## fluorine-passivated wurtzite ZnO(10-10) with 11.9 fluorine atoms per nm², ligand transfer F* + Htfac → tfac* + HF (tfac = trifluoroacetylacetonate), which hands tfac to a top Zn atom (originally bonded to 4 F and 1 O), 1.34 nm² cell
r2SCAN+rVV10 results
remark: the surface is metastable, as it has a lower form
d(O–Zn) of the new bond in the product: 2.06 Å